| compound | symmetry | method | total magnetic moment per atom [μB per atom] |
|---|---|---|---|
| tetragonal Pt<sub>5</sub>NiFe<sub>4</sub> | P4/mmm | r²SCAN | 1.55 |
| Yb2Zn(SO4)2(TeO3)2 | P-1 | r²SCAN | 0.10 |
| monoclinic TcCs<sub>2</sub>Br<sub>2</sub>Cl<sub>4</sub> | C2/m | r²SCAN+rVV10 | 0.00 |
| ScZrPd | P4mm | r²SCAN | 0.13 |